Calculated properties

scheelite-type BaWO4 [I41/a], (001) surface, 9.7 Å film by DFT (PBE) → electron affinity 2.45 eV
GeIn2O7Si [Cm, No. 8], Li_i (q = 0) center, 33-atom supercell, elemental reference states by DFT (PBEsol) → E_f -0.68 eV